DFT results

crystal  symmetry  theory  remark  E_form [eV per atom]
Ta4Ge3P  C2  MACE-MPA-0 (machine-learned potential)  -  -0.29
PbCaF4  I41/amd  DFT (r2SCAN)  -  -3.38
ScPS2Se2  C2  WC  -  -0.76
HfSn₂S₄Se₂  P-3m1, No. 164  optB86b-vdW  -  -0.87
Pb₃HgS₃Te  Pmm2, No. 25  hybrid DFT (HSE06)  -  -0.39
MgInSc₂Ni  Cmcm, No. 63  r2SCAN+rVV10  -  -0.38
TaW₂Mo  C2/m, No. 12  DFT (r2SCAN)  -  -0.08
Zr₂SnPtSe₄Te₄  Cm, No. 8  rev-vdW-DF2  doubtful: it includes the strain energy of another functional's geometry  -0.66
CsLiZnS₂  I-4m2, No. 119  WC  -  -1.18
SrSn₃Se₄  Cmmm, No. 65  hybrid DFT (HSE06)  -  -0.84
InNiVBr₆  P312, No. 149  hybrid DFT (HSE06)  not the ground state  -1.08
MnSi₂  P6₄22, No. 181  hybrid DFT (HSE06)  doubtful: the run may have ended in a false, metastable or unconverged electronic or spin state  0.22
Au₃Si  I4/mcm, No. 140  DFT (LDA)  doubtful: it includes the strain energy of another functional's geometry  0.09
Cs₂LiScCl₆  P-3m1, No. 164  r2SCAN-L  -  -2.30
TiHfNiAu  P4mm, No. 99  DFT-PBEsol  -  -0.41
BaIn2P2  R-3m  DFT-PBEsol  -  -0.61